Computed values

MoO2Cl2 adsorbed on bare TiN(111), ending in Ti, coverage 1.08 per nm², intact
functional: rev-vdW-DF2
remark: partly dissociated, with a bond stretched by over 18%; at best metastable, as a reacted form is lower in r2SCAN+rVV10
shortest adsorbate–surface Mo–Ti distance: 2.46 Å